According to HISS, O vacancy in amorphous In–Ga–Zn–O with a cation ratio In:Ga:Zn of 1:3:6 (realization no. 7 of the 154-atom cell) (remark: a learned potential made the glass; not checked against measurements) has a long-range migration barrier from the deepest site (charge +2) of 2.13 eV. According to DFT-r2SCAN, Cl at a vacancy trap site in ruthenium metal (space group P6_3/mmc) (Cl coordinated by 9 Ru) (remark: rough, from a coarse k-mesh) has a relaxation volume of 4.4 Å³. According to rev-vdW-DF2, the band of the antisymmetric C-H stretch of CH3 bonded to Si (2 modes per cell) at the reacting site after the step O-H* + SiMe2(NMe2)2 → O-SiMe(NMe2)2* + CH4 on α-cristobalite SiO2(101) surface with 4.9 single silanol groups per nm² (1.6 nm² surface cell) (remark: such values missed their lab check in r2SCAN+rVV10; the product may have lower forms) has a harmonic wavenumber (intensity-weighted mean) of 3010 cm-1. At the a collision-limit estimate on PBE0-D3(BJ) with Lindemann falloff level, the gas-phase reaction Si(CH3)3(N(C(CH3)(NCH(CH3)2))(CH(CH3)2)) → Si(CH3)3(N(C(CH3)(NCHCH3))(CH(CH3)2)) + CH3 (remark: not checked against measurements) shows a log10 of an upper bound on the rate constant in s⁻¹ (300 °C, in 100 Pa of N2) of -6.8. At the DD-PBE0 on HSE06 geometries level, a C-on-O substitution (C_O) in rutile stannic oxide (space group P4_2/mnm) (charge -1, spin 1/2, about C2v symmetry, nucleus: Sn with 5 O at 2.06 to 2.12 Å and 1 C at 2.08 Å, 2.08 Å from the atom with the most spin, mean of 3 alike) (remark: the isotropic part lacks core polarization) shows an isotropic ¹¹⁹Sn hyperfine coupling a of 660 MHz and an axial ¹¹⁹Sn hyperfine coupling b (A∥ = a + 2b) of -13.0 MHz. According to DFT-r2SCAN, an O atom (bonded to 3 In; 2.94 Å from the defect) at an O vacancy holding two H (charge 0; as two H on metals; the missing O was bonded to 3 In and 1 Ga; nearest metals Ga at 1.9 Å, In at 2.3 Å, In at 2.4 Å, In at 2.8 Å and In at 3.6 Å) in reduced-density amorphous InGaZnO4 (ρ = 5.53 g cm⁻³) (remark: not checked against measurements; a learned potential made the glass; includes a lasting rearrangement of the glass; with the core hole its sign may differ) has an initial-state O 1s binding-energy shift (relative to its element's mean in the defect-free film) of -0.24 eV and an initial-state O 1s binding-energy shift (relative to the same atom without the defect) of 0.16 eV. At the DFT-PBEsol level, Ti on Co's site next to a vacancy of Co in fluorite-type CoSi2 (space group Fm-3m) (in the lowest form on its migration path) (remark: not checked against measurements) shows a lowest principal value of the elastic dipole (positive if it expands the crystal) of 3.0 eV, a middle principal value of the elastic dipole (positive if it expands the crystal) of 5.0 eV and a highest principal value of the elastic dipole (positive if it expands the crystal) of 5.7 eV. According to PBE0-D3(BJ) on r2SCAN+rVV10 geometries, one NH3 molecule in SiBCN (amorphous, 8 at% H, model formula Si28B24N54C8H10) (remark: not checked against measurements; the glass is a bond-switching model; for the intact gas, which may also react with the glass; in some cells the gas only turns or shifts at the saddle, or the barrier is only a lower bound for its path, or a lower path may be missing, or counted from a lower form of the glass) has a barrier to permeation (highest point of the easiest path through the glass, relative to the free gas, median over 5 cells) of 0.51 eV and a barrier to diffusion (highest point of the easiest path through the glass, relative to the lowest site, median over 5 cells) of 2.71 eV.